DFT results

[a photodiode's simulation (drift-diffusion, with HSE06's gap and carriers and r²SCAN's spectrum)] monoclinic Cu₂CeTl₂S₄ [C2/m, No. 12], wavelength: 850, thickness: 1500, diameter: 30, bias: 3, gap: HSE06, bands: hse06: quantum efficiency at a wavelength of 850 nm = 0.00 %, bandwidth-efficiency product = 0.00 GHz
[a photodiode's simulation (drift-diffusion, with HSE06's gap and carriers and r²SCAN's spectrum)] rhombohedral MoMg₃O₆ [R3̄, No. 148], wavelength: 850, thickness: 1000, diameter: 20, bias: 1, gap: HSE06, bands: hse06: quantum efficiency at a wavelength of 850 nm = 0.00 %, bandwidth-efficiency product = 0.00 GHz
[a photodiode's simulation (drift-diffusion, with HSE06's gap and AMSET on r²SCAN's bands)] rhombohedral Sn₃Co₂Te₃ [R3̄, No. 148], wavelength: 850, thickness: 500, diameter: 5, bias: 0, gap: HSE06, bands: semilocal: quantum efficiency at a wavelength of 850 nm = 81 %, saturation photocurrent per unit area = 3579.9 A/cm²